Calculated properties

Zn$_{4}$S$_{3}$Se [No. 26], gallium-for-zinc substitution (site 2 of 4), 1 in 16
functional: SevenNet-0 (machine-learned potential)
ΔE$_{sub}$: 0.60 eV

AgCu$_{4}$Bi [No. 216], platinum-for-silver substitution, 1 in 4
functional: MS-B86bl
remark: doubtful
ΔE$_{sub}$: -0.13 eV

YPdZn$_{4}$ [No. 216], tantalum-for-yttrium substitution, 1 in 4
functional: r²SCAN+SOC
ΔE$_{sub}$: 2.02 eV

Zr$_{2}$IrNi$_{3}$Si$_{4}$ [No. 115], hafnium-for-zirconium substitution, 1 in 8
functional: vdW-DF-cx
remark: doubtful: it includes the strain energy of another functional's geometry
ΔE$_{sub}$: 0.40 eV

ScRh$_{3}$B$_{4}$ [No. 176], magnesium-for-scandium substitution, 1 in 4
functional: MS0
remark: doubtful: it includes the strain energy of another functional's geometry
ΔE$_{sub}$: 2.05 eV

Sc$_{4}$SbS$_{2}$ [No. 11], chlorine-for-sulfur substitution, 1 in 8
functional: r2SCAN meta-GGA
ΔE$_{sub}$: 1.69 eV

Ca2IrB [R3m], Ga substituting for B, 1 in 13
functional: BEEF-vdW
remark: doubtful: it includes the strain energy of another functional's geometry
ΔE$_{sub}$: -0.61 eV

Ga$_{2}$AsSb [No. 31], iron-for-gallium substitution (next to 1 As and 3 Sb), 1 in 16
functional: r2SCAN meta-GGA
ΔE$_{sub}$: 1.66 eV

GdBiO$_{4}$ [No. 15], tin-for-bismuth substitution, 1 in 4
functional: PET-OMat-S (machine-learned potential)
ΔE$_{sub}$: -1.12 eV

In7P6As [R3m], Pb substituting for In (site 2 of 7), 1 in 21
functional: DFT-LDA
remark: doubtful: it includes the strain energy of another functional's geometry
ΔE$_{sub}$: 1.29 eV

ZrSn$_{2}$S$_{3}$Se$_{3}$ [No. 156], phosphorus-for-sulfur substitution (site 3 of 3), 1 in 12
functional: rVV10
remark: doubtful: the cell isn't fully relaxed
ΔE$_{sub}$: 1.82 eV

Hf$_{3}$Ge$_{2}$ [No. 127], platinum-for-germanium substitution, 1 in 12
functional: r2SCAN meta-GGA
ΔE$_{sub}$: 0.04 eV